Computed values

When the reaction Se-Se + HBr → Se-Br + H-Se of one molecule with one Se-Se bond in amorphous GeSe2 network (at one 2.35 Å bond picked as typical, with the attacked Se bonded to 1 Se and 1 Ge, and the leaving Se to 1 Se and 1 Ge at an angle of 91° to the bond, with the molecule beside it, before it reacts) is calculated with r²SCAN+rVV10 (remark: a learned potential made the glass), the attacked-Se Bader charge is -0.23 e, the Bader effective charge of the departing Se atom is -0.20 e, the net atomic charge of the molecule's Br from Bader analysis is -0.26 e and the atoms-in-molecules (AIM) net charge of the transferred hydrogen is 0.18 e.